First-principles data

Formula, Symmetry, Functional, m_h* (8° from b*) [m_e], Hole effective mass m_h* at 4° to the [10−1] axis [m_e], Hole effective mass m_h* at 21° to the [101] axis [m_e]
BaAg2AlF8, No. 2, r²SCAN, 4.9, 10, 13